1. ZnHfRuO6 in Pbcn: r2SCAN+rVV10 E_form -1.97 eV per atom
2. FeCoAg2 in P4mm: r²SCAN E_form -0.08 eV per atom
3. Ta3V in Pm: r²SCAN E_form -0.03 eV per atom
4. SiTeS4 in P1: r2SCAN+rVV10 E_form -0.35 eV per atom
5. Ga5Ge3 in C2/m: r²SCAN E_form 0.05 eV per atom
6. Nb5Fe3 in P4/mmm: r²SCAN E_form 0.07 eV per atom
7. RbBaAs in F-43m: r²SCAN E_form -0.90 eV per atom
8. NiZn2Al in Cmcm: r²SCAN E_form -0.31 eV per atom
9. Ni2FeF7 in P4/mmm: r2SCAN+U E_form -2.29 eV per atom
10. Ag2NbO3 in C2/m: r²SCAN E_form -1.68 eV per atom
11. Mn2CoGa in Imm2: r²SCAN E_form -0.24 eV per atom
12. MoSe4 in P-1: r2SCAN+rVV10 E_form -0.42 eV per atom
13. K2Si2O5·3H2O in P1, no spin: r2SCAN+rVV10 E_form -1.91 eV per atom
14. InMoO6 in P-1: r2SCAN+rVV10 E_form -1.61 eV per atom
15. Sc6CdGaC2 in Fm-3m: r²SCAN E_form -0.66 eV per atom
16. lanthanum cuprate (La2CuO4) in Cmce: r²SCAN E_form -2.85 eV per atom
17. TiSi3 in Cmcm: r²SCAN E_form -0.28 eV per atom
18. TiMnH in R3: r²SCAN E_form -0.21 eV per atom
19. Ti2Se5 in P2_1/m: r²SCAN E_form -1.10 eV per atom
20. Sr2C2S in R-3m: r2SCAN+rVV10 E_form -1.05 eV per atom
21. Au4MoO4 in P2/c: r²SCAN E_form -0.86 eV per atom
22. HfWO5 in Cc: r2SCAN+rVV10 E_form -2.94 eV per atom
23. Lu3Fe6Ge2SiC3 in Cmcm: r²SCAN E_form -0.39 eV per atom
24. Sr2VO4F in P2_1/c: r²SCAN E_form -3.27 eV per atom
25. LiSm2YTe5 in Cmc2_1: r²SCAN E_form -1.61 eV per atom
26. Au2SnMoS6 in P1: r2SCAN+rVV10 E_form -0.43 eV per atom
27. molybdenum triselenide (MoSe3) in P-1, no spin: r2SCAN+rVV10 E_form -0.32 eV per atom
28. AgAl3As2Se2 in P-4m2: r²SCAN E_form -0.67 eV per atom
29. Ba3Mo2As4 in P-1: r²SCAN E_form -0.84 eV per atom
30. strontium arsenide (Sr3As2) in P-3m1, no spin: r²SCAN E_form -1.32 eV per atom [observed: Sr3As2 (phase not stated): formation enthalpy -147.3 kcal/mol (298 K)]
31. Y2HfSi in Pbcm: r²SCAN E_form -0.49 eV per atom
32. FeCo2Pd2Pt in Amm2: r²SCAN E_form -0.09 eV per atom